DFT results

ordered Hf0.5Zr0.5O2 [Pc, no. 7], N_O–Sc_Hf complex, an ordered alloy, in its lowest form at each charge; HSE06 (remark: the supercell may bias an open shell's anisotropy; its two charges lie on unlike sites or axes; a charge isn't stable at this strain; not checked against measurements); Fermi level above E_V at which the stable charge state changes between +2 and +1, with +2% biaxial strain in the (001) plane 2.133 eV